Calculated properties

compound; space group; system; method; cleavage energy [J/m2]
WSSe; No. 164; two-dimensional crystal, 2-layer; r²SCAN+D3(BJ); 0.49
WMoS2Se2; Cm; sheet, 1 layer; PBE+D3(BJ); 0.55